formula, case, functional, remark, dissociation energy at 0 K [eV]
gas-phase dissociation BCl2(iPr-amd)⁺ → BCl2⁺ + iPr-amd, "iPr-amd: N,N'-diisopropylacetamidinato", ωB97M-V//ωB97X-D3(BJ), not checked against measurements, 4.64